Q: What does PBEsol give for rhombohedral As₄CoRh₃S₄ [No. 146]?
A: The hole effective mass (harmonic mean over directions) is 0.442 m0.

Q: What does PET-OMat-S (machine-learned potential) give for trigonal ordered Al₀.₅Ga₀.₅P₀.₇₅As₀.₂₅ [No. 156]?
A: The cell volume per atom is 21.5 A^3/atom.

Q: What does MEAM (force field) give for hcp Ni [P63/mmc] (-1% biaxial strain in the (10-10) plane) (remark: without LO-TO splitting)?
A: The highest Γ-point phonon frequency is 323 1/cm.

Q: What does AM05 give for tetragonal MnNbNi₂ [No. 139]?
A: The formation energy is -0.15 eV atom⁻¹.

Q: What does r²SCAN give for trigonal GeSeSn₂Te₂ [No. 156] ((0001) in-plane biaxial strain of -1%)?
A: The out-of-plane strain normal to (0001) is 1.372 %.

Q: What does HSE06+D3(BJ) give for Al2NP [R3m] (+0.8% biaxial strain in the (10-10) plane)?
A: The theoretical bandgap energy is 0.17 eV.

Task: estimate the PET-OMAD-S (machine-learned potential) result for Ti2InGe [P4/mmm].
Answer: lowest q = 0 optical phonon frequency ν_opt (minus sign if imaginary) 102.9 1/cm

Q: What does r²SCAN give for trigonal CsF₆MnV [No. 162]?
A: The net spin moment is 0.78 μB/atom.

Q: What does LDA give for tetragonal AgK₅O₂Se [No. 123] (-2% axial strain in the [001] direction)?
A: The theoretical minimum direct band gap is 1.555 eV.

Task: estimate the SevenNet-l3i5 (machine-learned potential) result for MgLa2Co2 [Cmmm] (-2.4% uniaxial strain along [001]).
Answer: cell volume per atom 23.4 A^3/atom

Task: estimate the LDA result for NbPdSi [Pnma] (+2% biaxial strain in the (001) plane, other dimensions held).
Answer: average DOS within approximately ±0.4 eV of the Fermi level 0.587 states/eV per atom

Q: What does TASK give for monoclinic Al₂AsGa₄Sb₅ [No. 5]?
A: The CBM effective mass is 0.17 m0.